Calculated properties

r2SCAN+rVV10 gives C8H6Br2I3S6 (Cmcm, orthorhombic) a band centre from the Fermi level (filled shells, I 5p) of -2.38 eV, an electrons per atom (filled shells, Br 4p) of 4.9 and a band centre from the Fermi level (filled shells, Br 4p) of -4.40 eV.
r2SCAN gives La2Ni3PtAs4 (P-4m2, tetragonal) a band centre from the Fermi level (filled shells, Pt 5d) of -3.82 eV, an electrons per atom (filled shells, As 4s) of 1.6, a band centre from the Fermi level (filled shells, As 4s) of -11.76 eV, an electrons per atom (filled shells, As 4p) of 3.6 and a band centre from the Fermi level (filled shells, As 4p) of -4.18 eV.
r2SCAN gives Hf4V2C3S3 (C2/c, monoclinic) a band centre from the Fermi level (filled shells, S 3p) of -5.35 eV.
r2SCAN gives Hf5Sn2C3 (R-3m, rhombohedral) a band centre from the Fermi level (filled shells, C 2p) of -3.82 eV.